DFT results

| crystal | space group | case | experiment | theory | remark | calculated energy gap [eV] |
|---|---|---|---|---|---|---|
| zirconium(IV) oxide (ZrO₂) | P4₂/nmc, #137 | +0.5% axial strain in the [110] direction | unstrained ZrO2 (tetragonal, P42/nmc): band gap = 5.8 eV | PBE0@PBE | - | 6.75 |
| WSSe | - | atomically thin sheet, uniaxial strain εxx = -0.75%, x ∥ shortest lattice vector | - | HSE06 | doubtful: the step to a band edge, which was taken from another method's bands, may not hold here | 2.42 |
| Ta₂W₂Mo₃ | C2/m, #12 | ε_biax = -2.4% in the (001) plane, all other strains zero | - | BLYP | - | 0.00 |
| KTaO3 | Pm-3m | -3.6% biaxial strain in the (001) plane, other dimensions held | unstrained KTaO3 (perovskite, Pm-3m): band gap = 3.5 eV (approximate) | PBEsol | - | 2.19 |
| W₃MoO₁₂ | Pmm2, #25 | +2.25% (001) biaxial strain | - | HSE06@PBE | - | 1.90 |
| In2TeS | Fmmm | +1.6% biaxial strain in the (001) plane, other dimensions held | - | LDA | - | 0.00 |
| Ba3AlNbO7 | I4mm | - | - | LDA | - | 0.22 |
| SrCaGaTaO₆ | I4̄, #82 | - | - | HSE06@PBE | - | 6.12 |
| GePb₄C₅ | R3m, #160 | - | - | WC | - | 0.00 |
| HfZrSe₃Te₃ | Pm, #6 | - | - | PBE+D3(BJ) | - | 0.00 |
| Co₃PtGeSi₃ | R3, #146 | +1.5% (112̄0) biaxial strain | - | SCAN | - | 0.00 |
| rutile zinc(II) fluoride | - | - | band gap = 7.0 eV | mBJ | - | 6.57 |